DFT results

At the r2SCAN+D4 level, C8H10N14O4 (space group P-1, #2) ((001) biaxial strain, ε = +1%) shows a directionally averaged hole effective mass (harmonic mean) of 1.956 m_e.

At the PBEsol level, Mg2BiPO6 (space group Cmcm, #63) (remark: doubtful) shows a directionally averaged hole effective mass (harmonic mean) of 1.177 m_e.

At the PBEsol level, ordered Na0.8Li0.2I (space group R-3m, #166) ((11-20) biaxial strain, ε = +1%) shows a directionally averaged hole effective mass (harmonic mean) of 0.836 m_e, an E_strain of 0.587 meV atom⁻¹ and a mean in-plane stress σ∥ (positive = tensile) of 0.312 GPa.

According to r2SCAN+D3(BJ)-ATM, C6H4Br2O2S (space group Pc, #7) ((001) biaxial strain, ε = +1%) has a directionally averaged hole effective mass (harmonic mean) of 5.282 m_e, an E_strain of 0.126 meV atom⁻¹ and a mean in-plane stress σ∥ (positive = tensile) of 0.157 GPa.

At the LDA level, SrYAgSe3 (space group Cmcm, #63) shows a directionally averaged hole effective mass (harmonic mean) of 0.394 m_e.

At the LDA level, Ge2N2O (space group Imm2) (+1% biaxial strain in the (100) plane) shows a directionally averaged hole effective mass (harmonic mean) of 1.394 m_e, an E_strain of 1.588 meV atom⁻¹ and a mean in-plane stress σ∥ (positive = tensile) of 1.897 GPa.

According to vdW-DF2, sulfur (space group Cmcm, #63) (pressure: 6 GPa) (remark: doubtful) has a directionally averaged hole effective mass (harmonic mean) of 0.399 m_e.

According to PBEsol, Ag2VPO6 (space group C2/m, #12) ((100) biaxial strain, ε∥ = +2%, ε⊥ = 0) has a directionally averaged hole effective mass (harmonic mean) of 2.437 m_e, an E_strain of 5.704 meV atom⁻¹ and a mean in-plane stress σ∥ (positive = tensile) of 4.044 GPa.

At the r2SCAN level, As2S2Se (space group R-3m, #166) shows a directionally averaged hole effective mass (harmonic mean) of 0.548 m_e.

According to PBEsol+D3(BJ), SbSe2 (space group C2/m, #12) ((001) biaxial strain, ε = +2%) (remark: doubtful) has a directionally averaged hole effective mass (harmonic mean) of 0.148 m_e.

According to PBEsol, PbMg2SeTe2 (space group P3m1, #156) has a directionally averaged hole effective mass (harmonic mean) of 0.592 m_e.

At the LDA level, Cs2PbZn2S4 (space group C2/m, #12) ((001) biaxial strain, ε = +0.8%) shows a directionally averaged hole effective mass (harmonic mean) of 1.177 m_e.

At the LDA level, C12H6N2O2S (space group P21/c) (at 2 GPa) (remark: doubtful: the result may have an error that comes from the set-up or the analysis) shows a directionally averaged hole effective mass (harmonic mean) of 2.679 m_e.

According to rSCAN, YBiO3 (space group P-3m1, #164) has a directionally averaged hole effective mass (harmonic mean) of 0.980 m_e.

According to optB88-vdW, BaSe2Mo2O11 (space group Cmc2_1, #36) ((010) biaxial strain, ε = +0.75%) (remark: doubtful) has a directionally averaged hole effective mass (harmonic mean) of 4.905 m_e.

At the PBEsol level, Sc3Ga2Al2N7 (space group R3m) shows a directionally averaged hole effective mass (harmonic mean) of 0.588 m_e.

At the TASK level, CO2 (space group P42/mnm) (remark: doubtful) shows a directionally averaged hole effective mass (harmonic mean) of 3.456 m_e.

At the PBEsol level, ordered Hf0.75Zr0.25O2 (space group Cm, #8) shows a directionally averaged hole effective mass (harmonic mean) of 1.028 m_e and a ΔE vs. Pm order of -0.074 meV atom⁻¹.

According to PBEsol+D3(BJ), 2H beta-CuCNS (sheared by +3.38% between the [0001] and [11-20] axes) has a directionally averaged hole effective mass (harmonic mean) of 0.822 m_e.

At the MGGAC level, LaInOSe2 (space group P4/nmm) shows a directionally averaged hole effective mass (harmonic mean) of 0.695 m_e.

At the r2SCAN+D3(BJ) level, C10H2I2O2S2 (space group P2_1/c, #14) (pressure: 3 GPa) shows a directionally averaged hole effective mass (harmonic mean) of 1.269 m_e.

At the HLE16 level, Ag2C2N2SeS (space group Pm, #6) shows a directionally averaged hole effective mass (harmonic mean) of 0.963 m_e.

At the r2SCAN level, Sc2GeO5 (space group C2/c) (+2% uniaxial strain along [010]) (remark: doubtful) shows a directionally averaged hole effective mass (harmonic mean) of 2.716 m_e.

According to PBEsol, Ga2AlPAs2 (space group P3m1) has a directionally averaged hole effective mass (harmonic mean) of 0.161 m_e.

At the LDA level, strontium indate (space group I4/mmm, #139) shows a directionally averaged hole effective mass (harmonic mean) of 1.606 m_e.

According to rSCAN, ZnAl4Sb4S (space group R3m) (on the lattice of ZnAl4As4S) has a directionally averaged hole effective mass (harmonic mean) of 0.277 m_e.

According to r2SCAN+D3(BJ), C7H6N4Se3 (space group P-1, #2) (keeping the C7H6N4S3 lattice) has a directionally averaged hole effective mass (harmonic mean) of 2.483 m_e.

At the r2SCAN-L level, delafossite ScCuO2 (space group R-3m, #166) ((0001) biaxial strain, ε = +3%) (remark: doubtful) shows a directionally averaged hole effective mass (harmonic mean) of 1.056 m_e.

At the LDA level, C7H3F2As (space group P2_1/m, #11) (pressure: 2 GPa) shows a directionally averaged hole effective mass (harmonic mean) of 2.228 m_e.

At the HSE06 level, K2AcBiS4 (space group P2/m, #10) (keeping the K2AcBiSe4 lattice) (remark: doubtful) shows a directionally averaged hole effective mass (harmonic mean) of 1.075 m_e.

At the MS-PBEl level, LiLa2O3H (space group Immm, #71) (sheared by +1.5% between the [100] and [010] axes) shows a directionally averaged hole effective mass (harmonic mean) of 0.973 m_e.

According to r2SCAN+D3(BJ), C7H5BrSe2 (space group P21) has a directionally averaged hole effective mass (harmonic mean) of 1.867 m_e.